Compound  Symmetry  Case  Theory  Calculated smallest direct gap [eV]  expt.
Ga2AlAs3  P3m1  -  DFT (PBE)  0.744  -
Hg3Cd2ZnS3Te3  Cm  +0.5% isotropic strain within the (001) plane  PBE0  0.817  -
Zn4SeS3  P-43m  at p = 15 GPa  GW (G0W0@PBE)  3.275  -
Hf3LaSrLiO9  P3m1  -  DFT (PBEsol)  3.484  -
ScIn3O6  R3  +0.8% biaxial strain in the (0001) plane  LAK  2.884  -
SnGeSi2O8  Pm  -2.25% isotropic strain within the (100) plane  HSE06@PBE  4.665  -
zinc blende GaN  F-43m  at p = 2 GPa  GW (G0W0@PBE)  2.832  GaN (zincblende, F-43m) at ambient pressure: band gap = 3.3 eV (0 K, direct)
Ga2In4P3As3  Cm  under uniaxial strain of -1.5% in the [001] direction  HSE06@PBE  0.986  -
ScLuO3  I4/mcm  -  HSE06 hybrid DFT  4.307  -
BiSb3Se3Te3  -  two-dimensional structure, biaxial strain ε_∥ = +2.4%  HSE06@PBE  1.187  -
Al4P3As  R3m  under uniaxial strain of -3% in the [1-100] direction  HSE06 hybrid DFT  2.888  -
Bi2Al4O9  Pbam  +1% biaxial strain in the (001) plane  DFT (PBE)  2.572  -